| formula | space group | case | theory | remark | defect formation energy [eV] |
|---|---|---|---|---|---|
| Pa3P4 | I-43d | neutral vacant P site (Va_P), 28-atom cell, Pa-rich | PBEsol | - | 0.9 |
| Ag12Zn3Ga | P4/mmm | neutral vacant Ag site (Va_Ag) (site 1 of 5), 32-atom cell, from the pure elements | optPBE-vdW | doubtful: it includes the strain energy of another functional's geometry | 0.3 |
| AgCu7 | Cmmm | neutral Ag vacancy, 32-atom cell, Cu-rich | PET-MAD-S 1.6 (machine-learned potential) | - | 1.5 |
| NbTeBr3 | P2/c | neutral vacant Br site (Va_Br) (site 1 of 3), 40-atom cell, from the pure elements | BEEF-vdW | doubtful: it includes the strain energy of another functional's geometry | 2.3 |
| HgGa4As4S | Cm | neutral Ga vacancy (site 3 of 4), 30-atom cell, from the pure elements | PBEsol | - | 3.2 |
| Sc3RuAl2 | P4/mmm | neutral Sc on the Ru site (Sc_Ru), 24-atom cell, from the pure elements | WC | doubtful: it includes the strain energy of another functional's geometry | 2.2 |
| InGaAlAs3 | P3m1 | neutral vacant As site (Va_As) (next to 3 Al and 1 In), 24-atom cell, from the pure elements | HSE06 | doubtful: it includes the strain energy of another functional's geometry | 3.9 |
| ScAlN2 | P4mm | neutral Al vacancy (site 2 of 3), 48-atom cell, from the pure elements | r²SCAN+D3(BJ)-ATM | - | 8.2 |
| Y2RuPt3Ga4 | P-4m2 | neutral Pt on the Ga site (Pt_Ga) (site 1 of 3), 30-atom cell, from the pure elements | BEEF-vdW | doubtful: it includes the strain energy of another functional's geometry | 0.6 |
| ordered Ta0.25Nb0.75Co2 | P3m1 | neutral vacant Nb site (Va_Nb) (next to 12 Co and 4 Nb), 36-atom cell, from the pure elements | r2SCAN | - | 2.3 |
| Ir7Zn | Fm-3m | neutral Zn vacancy, 32-atom cell, Zn-rich | PBEsol | - | 2.1 |
| Cu2GeTe3 | Fdd2 | neutral vacant Te site (Va_Te) (site 3 of 3), 24-atom cell, from the pure elements | HSE06 | doubtful: it includes the strain energy of another functional's geometry | 1.8 |
| SrZrPd2 | P4/mmm | neutral Zr vacancy, 32-atom cell, from the pure elements | r2SCAN | - | 2.7 |
| ordered In0.8Ga0.2P0.2Sb0.8 | Cm | neutral In on the Sb site (In_Sb) (site 1 of 4), 30-atom cell, from the pure elements | HSE06 | doubtful: it includes the strain energy of another functional's geometry | 2.0 |
| NbRuIr2 | P4/mmm | neutral vacant Ir site (Va_Ir), 32-atom cell, from the pure elements | LDA | doubtful: it includes the strain energy of another functional's geometry | 3.7 |
| VS | P-6m2 | neutral B interstitial, 36-atom cell, S-rich | rVV10 | doubtful: it includes the strain energy of another functional's geometry | 4.2 |
| MgZn7S7Te | P1 | neutral Zn vacancy (site 6 of 7), 32-atom cell, from the pure elements | PBEsol | - | 3.6 |
| Zr2TiTe6 | - | neutral Ti on the Zr site (Ti_Zr) in a sheet, 27-atom cell, from the pure elements | HSE06 | doubtful: it includes the strain energy of another functional's geometry | 0.8 |
| Na2BiInSe4 | P2/m | neutral Bi on the Na site (Bi_Na) (site 1 of 2), 32-atom cell, from the pure elements | vdW-DF2 | doubtful: it includes the strain energy of another functional's geometry | 2.4 |
| ordered InSe0.75S0.25 | - | neutral vacant In site (Va_In) (site 3 of 8) in a sheet, 32-atom cell, from the pure elements | r2SCAN | doubtful: the cells may differ in a second way, such as a distortion that only some of them made, so their differences needn't come from the stated change | 2.9 |
| Ca4RhPd3 | P4/mmm | neutral vacant Pd site (Va_Pd) (site 3 of 3), 32-atom cell, from the pure elements | PBEsol | - | 0.9 |
| Co2Ni3Cu | P-3m1 | neutral vacant Ni site (Va_Ni), 36-atom cell, from the pure elements | r2SCAN | - | 1.6 |
| H4CuBO4Cl | P4/n | neutral Cl on the Cu site (Cl_Cu), 44-atom cell, from the pure elements | r²SCAN+D3(BJ) | doubtful | 5.4 |
| RbNaO | P4/nmm | neutral vacant Na site (Va_Na), 24-atom cell, from the pure elements | PBEsol+D3(BJ) | doubtful: it includes the strain energy of another functional's geometry | 2.6 |